r²SCAN run on Zr3CoNi (C2/m) finished: colour CIELAB (L*) = 81, colour CIELAB (a*) = 1, colour CIELAB (b*) = 3, colour CIELAB (C*) = 3
r²SCAN run on ScPt5Sb (P4/mmm) finished: states at Fermi level with spin-orbit coupling = 0.11 per eV per atom
r²SCAN run on Ag2Te (P212121) finished: colour CIELAB (L*) = 73, colour CIELAB (a*) = 2, colour CIELAB (b*) = 2, colour CIELAB (C*) = 3
r2SCAN+rVV10 run on InAl3Sb4 (P-43m) finished: electrons per atom (filled shells, In 5s) = 1.1, band centre from the valence band top (filled shells, In 5s) = -5.84 eV, electrons per atom (filled shells, In 5p) = 1.9, electrons per atom (filled shells, Al 3p) = 1.9, electrons per atom (filled shells, Sb 5s) = 1.4, band centre from the valence band top (filled shells, Sb 5s) = -9.41 eV
r2SCAN+rVV10 run on C6H10O5 (C2) finished: shear modulus = 8.4 GPa, Young's modulus = 21.3 GPa, Poisson ratio = 0.28, density = 1.63 g/cm³, hydrostatic bulk modulus = 14.5 GPa, universal anisotropy index = 4.7
r²SCAN run on La6MgGa (I4/mmm) finished: energy of formation = -0.19 eV/atom
r²SCAN run on CaLaSi4 (I-4m2) finished: interband ε2 (3 eV) = 15, interband ε2 (5 eV) = 8.6
r2SCAN+rVV10 run on Sb2Se3 (Fdd2) finished: mean Bader basin volume (Sb) = 24.1 Å³, mean Bader basin volume (Se) = 31.3 Å³